DFT results

Calculations on SnZnO2 [Pm, monoclinic] with r²SCAN yield a lattice constant a of 4.722 Å, a b of 3.309 Å, a unit-cell edge length c of 7.641 Å, a calculated density of 6.017 g/cm³, a mean nearest-neighbor separation of 2.013 Å and an interaxial angle β in the conventional cell of 92.64 °.

With r²SCAN, we obtain for a substitutional Co impurity at the Rh site (Co_Rh) in YRhAl4Ge2 [R-3m, rhombohedral] (1 of 4 replaced) a lattice constant a of 4.084 Å, a unit-cell edge length c of 31.46 Å, an average distance from the dopant site to its 8 nearest neighbors of 2.422 Å and a relative change in volume per atom of -1.009 %.

Calculations on a substitutional P impurity at the B site (P_B) in AlB2-type CrB2 (P doping level: 25%) with r²SCAN yield a lattice constant a of 3.112 Å, a unit-cell edge length c of 3.560 Å, an average distance from the dopant site to its 3 nearest neighbors of 1.844 Å and a relative change in volume per atom of 26.96 %.

With r²SCAN, we obtain for Nb2MoRu4Ag [P4/mmm, tetragonal] a lattice constant a of 4.366 Å and a unit-cell edge length c of 6.424 Å.